Compound  Space group  Functional  Result
KAlBiH  P3m1  PBEsol  minimum optical phonon frequency ω_min at the Γ point (imaginary modes negative) 89.16 cm⁻¹
CaSeF  C2/m  HSEsol+SOC  minimum optical phonon frequency ω_min at the Γ point (imaginary modes negative) -47.56 cm⁻¹
Rb₂AsGeH  P2₁/m  PET-MAD-S 1.6 (machine-learned potential)  minimum optical phonon frequency ω_min at the Γ point (imaginary modes negative) 46.21 cm⁻¹
Na₂CuCl₃  I4/mmm  PBEsol  minimum optical phonon frequency ω_min at the Γ point (imaginary modes negative) -99.75 cm⁻¹; one-third of the trace of the high-frequency dielectric tensor 3.682; long-wavelength index of refraction (isotropic average) 1.919